Calculated properties

Q: What does RPBE on r²SCAN geometries give for migration of the W vacancy in cubic W [Pm-3n, No. 223] (host-atom diffusion)?
A: The Ea for diffusion, equilibrium cv is 6.24 eV.

Task: estimate the optB86b-vdW on r²SCAN geometries result for vacancy-assisted Al migration in hexagonal Si3Ti5 [P63/mcm, No. 193] (substitutional on the Ti site, paired with a Ti vacancy, chemical potentials limited by the elemental phases or spontaneous vacancy formation, competing compounds neglected) (remark: the same calculation in r2SCAN missed its lab check; diffusion in real samples may be far faster).
Answer: activation energy of diffusion with equilibrium vacancies, Ti-rich 5.13 eV and activation energy of diffusion with equilibrium vacancies, Si-rich 3.89 eV

Task: estimate the RPBE on r²SCAN geometries result for Ti migration by the vacancy mechanism in TaSi2 [P6222] (on Ta's site, paired with a vacancy of Ta, rich limits set by the pure elements or spontaneous vacancies, ignoring other compounds) (remark: the same calculation in r2SCAN missed its lab check; an upper bound; diffusion in real samples may be far faster).
Answer: activation energy of diffusion with equilibrium vacancies, Ta-rich 8.28 eV and activation energy of diffusion with equilibrium vacancies, Si-rich 6.94 eV

Q: What does optB86b-vdW on r²SCAN geometries give for migration of the Al vacancy in hexagonal AlCTa2 [P63/mmc, No. 194] (host-atom diffusion) (remark: the same calculation in r2SCAN missed its lab check; diffusion in real samples may be far faster)?
A: The activation energy for diffusion including the vacancy formation energy relative to bulk aluminum is 3.57 eV.

Q: What does optB86b-vdW on r²SCAN geometries give for Al migration by the vacancy mechanism in TaC [Fm-3m] (on C's site, paired with a vacancy of C, rich limits set by the pure elements or spontaneous vacancies, ignoring other compounds) (remark: the same calculation in r2SCAN missed its lab check; diffusion in real samples may be far faster)?
A: The activation energy of diffusion with equilibrium vacancies, Ta-rich is 2.18 eV and the activation energy of diffusion with equilibrium vacancies, C-rich is 2.78 eV.

Q: What does optB86b-vdW on r²SCAN geometries give for vacancy-assisted Ag migration in cubic AlRu [Pm-3m, No. 221] (substitutional on the Ru site, paired with a Ru vacancy, chemical potentials limited by the elemental phases or spontaneous vacancy formation, competing compounds neglected) (remark: the same calculation in r2SCAN missed its lab check; an upper bound; diffusion in real samples may be far faster)?
A: The activation energy of diffusion with equilibrium vacancies, Ru-rich is 3.82 eV and the activation energy of diffusion with equilibrium vacancies, Al-rich is 2.56 eV.

Task: estimate the optB86b-vdW on r²SCAN geometries result for Mo migration by the vacancy mechanism in NiSi [Pnma] (on Ni's site, paired with a vacancy of Ni, axes b < a < c, rich limits set by the pure elements or spontaneous vacancies, ignoring other compounds) (remark: the same calculation in r2SCAN missed its lab check; diffusion in real samples may be far faster).
Answer: activation energy of diffusion with equilibrium vacancies, Ni-rich 3.75 eV and activation energy of diffusion with equilibrium vacancies, Si-rich 2.77 eV

Q: What does RPBE on r²SCAN geometries give for vacancy-assisted Cu migration in cubic NZr [Fm-3m, No. 225] (substitutional on the N site, paired with a N vacancy, chemical potentials limited by the elemental phases or spontaneous vacancy formation, competing compounds neglected) (remark: the same calculation in r2SCAN missed its lab check; diffusion in real samples may be far faster)?
A: The activation energy of diffusion with equilibrium vacancies, Zr-rich is 2.73 eV and the activation energy of diffusion with equilibrium vacancies, N-rich is 4.70 eV.

Task: estimate the PBEsol on r²SCAN geometries result for vacancy-assisted W migration in hexagonal NNb [P-6m2, No. 187] (substitutional on the Nb site, paired with a Nb vacancy, chemical potentials limited by the elemental phases or spontaneous vacancy formation, competing compounds neglected) (remark: the same calculation in r2SCAN missed its lab check; diffusion in real samples may be far faster).
Answer: activation energy of diffusion with equilibrium vacancies, Nb-rich 6.86 eV and activation energy of diffusion with equilibrium vacancies, N-rich 4.20 eV

Q: What does r2SCAN give for vacancy-assisted Co migration in hexagonal CMo [P-6m2, No. 187] (substitutional on the C site, paired with a C vacancy, chemical potentials limited by the elemental phases or spontaneous vacancy formation, competing compounds neglected) (remark: this method missed its lab check; diffusion in real samples may be far faster)?
A: The activation energy of diffusion with equilibrium vacancies, Mo-rich is 3.55 eV and the activation energy of diffusion with equilibrium vacancies, C-rich is 3.98 eV.

Q: What does optB86b-vdW on r²SCAN geometries give for vacancy-assisted Sn migration in orthorhombic Si2Ti [Fddd, No. 70] (Si-substitutional, in a pair with V_Si, axes chosen so that c > b > a, rich limits at Δμi = 0 or zero vacancy formation energy, whichever is reached first, without other compounds) (remark: the same calculation in r2SCAN missed its lab check; diffusion in real samples may be far faster)?
A: The activation energy of diffusion with equilibrium vacancies, Ti-rich is 2.13 eV and the activation energy of diffusion with equilibrium vacancies, Si-rich is 2.96 eV.

Task: estimate the PBEsol on r²SCAN geometries result for vacancy-assisted Co migration in cubic AlNi [Pm-3m, No. 221] (substitutional on the Ni site, paired with a Ni vacancy, chemical potentials limited by the elemental phases or spontaneous vacancy formation, competing compounds neglected) (remark: the same calculation in r2SCAN missed its lab check; an upper bound; diffusion in real samples may be far faster).
Answer: activation energy of diffusion with equilibrium vacancies, Ni-rich 4.19 eV and activation energy of diffusion with equilibrium vacancies, Al-rich 3.08 eV

Task: estimate the RPBE on r²SCAN geometries result for migration of the W vacancy in tetragonal Si2W [I4/mmm, No. 139] (self-diffusion, μ limits set by elemental reference phases or by vacancy formation energy reaching zero, no competing compounds included) (remark: the same calculation in r2SCAN missed its lab check; may not be converged with the cell's size; a structure wasn't relaxed in its final electronic state; diffusion in real samples may be far faster).
Answer: activation energy of diffusion with equilibrium vacancies, W-rich 9.43 eV and activation energy of diffusion with equilibrium vacancies, Si-rich 8.52 eV

Task: estimate the optB86b-vdW on r²SCAN geometries result for Co migration by the vacancy mechanism in Ti2N [P42/mnm] (on Ti's site, paired with a vacancy of Ti, rich limits set by the pure elements or spontaneous vacancies, ignoring other compounds) (remark: the same calculation in r2SCAN missed its lab check; diffusion in real samples may be far faster).
Answer: activation energy of diffusion with equilibrium vacancies, Ti-rich 5.66 eV and activation energy of diffusion with equilibrium vacancies, N-rich 3.48 eV

Task: estimate the PBEsol on r²SCAN geometries result for W migration by the vacancy mechanism in TiN [Fm-3m] (on Ti's site, paired with a vacancy of Ti, rich limits set by the pure elements or spontaneous vacancies, ignoring other compounds) (remark: the same calculation in r2SCAN missed its lab check; diffusion in real samples may be far faster).
Answer: activation energy of diffusion with equilibrium vacancies, Ti-rich 6.94 eV and activation energy of diffusion with equilibrium vacancies, N-rich 4.40 eV

Task: estimate the optB86b-vdW on r²SCAN geometries result for W migration by the vacancy mechanism in Ta2N [P-31m] (on Ta's site, paired with a vacancy of Ta, rich limits set by the pure elements or spontaneous vacancies, ignoring other compounds) (remark: the same calculation in r2SCAN missed its lab check; diffusion in real samples may be far faster).
Answer: activation energy of diffusion with equilibrium vacancies, Ta-rich 6.11 eV and activation energy of diffusion with equilibrium vacancies, N-rich 4.56 eV